| compound | symmetry | functional | result |
|---|---|---|---|
| tetragonal perovskite RbTaO3 | P4mm | HSE06 hybrid DFT | calculated band gap 3.52 eV |
| BiOS2Sb | P21/m | r²SCAN+rVV10 | density-of-states mass of the electrons 0.99 mₑ; electron mass in the lightest direction 0.21 mₑ; electron mass in the heaviest direction 41.14 mₑ; electrons' distance to the next band at their edge 0.15 eV; density-of-states mass of the holes 0.60 mₑ; hole mass in the lightest direction 0.10 mₑ |
| CLaPRu2 | Cmcm | r2SCAN meta-GGA | formation energy -0.71 eV/atom |
| BrGaI3Na | P21/c | r²SCAN+rVV10 | density 4.07 g/cm³; energy above competing phases 5 meV/atom; cohesive energy 2.63 eV/atom |